| Crystal | Space group | Method | Static dielectric constant |
|---|---|---|---|
| MgO6V3 | P1, triclinic | r2SCAN+U and HSE06 | 12.2 |
| colquiriite-type CaCrF6Li | - | r2SCAN+U and HSE06 | 6.1 |
| MgMnO6Ti2 | R3, rhombohedral | r2SCAN+U and HSE06 | 19.4 |
| CrO6PdSb | P42nm, tetragonal | r2SCAN+U and PBEsol+U | 13.9 |